DFT results

We ran GGA-PBE on the lanthanum tungsten sulfide La2WS6 in R-3, rhombohedral (at 4.5 GPa) and found that its relative volume variation is -6.982 %. Experimentally, NaI (rock salt, Fm-3m) at ambient pressure has a band gap of 5.9 eV (mostly low-temperature values). When rock-salt NaI (at 0.5 GPa) is calculated with GW (G₀W₀@PBE), the calculated bandgap energy is 5.64 eV. We ran GGA-PBEsol on SnGe in I-4m2 (at 6 GPa) and found that its cell length a is 5.317 Å, its lattice parameter c is 2.955 Å, its density ρ is 7.607 g/cm³, its average nearest-neighbor distance is 2.759 Å, its shortest Sn–X distance (X in the first shell) is 2.759 Å and its longest center-to-vertex distance in the Sn coordination polyhedron is 2.955 Å. When a nanosheet of ordered W0.5Mo0.5Te2 is calculated with GGA-PBE, the electron affinity is 3.72 eV. We ran r²SCAN+rVV10 on ordered Pd2Ge0.5Si0.5 in P-6m2, hexagonal (lattice parameters set to Ni4GeSi values) and found that its DOS within ~0.2 eV of E_F is 0.293 states/eV per atom. When rock-salt HfC in Fm-3m, cubic is calculated with AM05 (remark: doubtful: the differences between the cells may be largely numerical noise or rounding; without LO-TO splitting), the highest optical phonon frequency at Γ is 457 1/cm. When PbZr3O4F6 in Fm-3m (at 12 GPa) is calculated with PET-MAD-S 1.6 (machine-learned potential), the average volume per atom is 11.0 Å^3/atom. We ran r2SCAN meta-GGA on CdZnTe2 in Cm (+1.5% biaxial strain in the (001) plane) and found that its longest center-to-vertex distance in the Cd coordination polyhedron is 2.845 Å and its lattice strain Δd/d_0 of the (001) planes is -1.474 %. When a nanosheet of lead oxide PbO is calculated with GGA-PBEsol, the calculated min. direct gap is 2.865 eV. We ran PET-MAD-S 1.6 (machine-learned potential) on the tantalum tungsten carbide TaWC2 in R-3m, rhombohedral (-4.5% biaxial (10-10) strain at constant perpendicular cell length) and found that its E_strained − E_unstrained is 107.9 meV per atom and its avg. in-plane stress (+ = tension) is -41.24 GPa. When the rubidium magnesium scandium arsenide RbMg4ScAs4 in P2/m, monoclinic (+1% (001) biaxial strain) is calculated with GGA-PBEsol, the calculated bandgap energy is 0.43 eV. When 3R-MoSe2 in R3m, rhombohedral (+0.5% (0001) biaxial strain) is calculated with GFN1-xTB (tight binding) (remark: doubtful: it relaxed to a cell whose proportions differ from the given one's by over 8%), the E_strained − E_unstrained is 0.495 meV per atom and the avg. in-plane stress (+ = tension) is 0.773 GPa. When Janus SnSSe in P3m1, trigonal (+1.2% (0001) biaxial strain) is calculated with PBE+D3(BJ), the lowest zone-center optical phonon frequency (negative if imaginary) is 142.0 1/cm. When tetragonal PbTiO3 in P4mm (-0.8% uniaxial strain along [001]) is calculated with GW (G₀W₀@PBE), the calculated min. direct gap is 4.574 eV. We ran r²SCAN+D3(BJ)-ATM+SOC on NbMoSe2S2 in P3m1, trigonal (ordering with P3m1 symmetry, 10% of pairs unlike) (remark: doubtful: it includes the strain energy of another functional's geometry) and found that its total energy minus that of the P3m1 configuration in which 40% of pairs are unlike is 1.586 meV per atom. Measurements on GaP (F-43m) find a shear modulus of 56 GPa (polycrystal, 298 K), a Young's modulus of 142 GPa and a Knoop hardness of 9.45 GPa (25 g load, varies by ±1550 MPa with indenter orientation). Measurements on GaP (zincblende, F-43m) find a Poisson's ratio of 0.307. When the gallium phosphide GaP in R-3m, rhombohedral is calculated with rSCAN, the G_H is 55.90 GPa, the Hill Young's modulus E_H is 137.1 GPa, the relative energy vs. the sphalerite-type polymorph is 149.3 meV per atom, the Poisson's ratio (Voigt–Reuss–Hill average) is 0.227 and the estimated Vickers hardness (empirical correlation) is 8.441 GPa.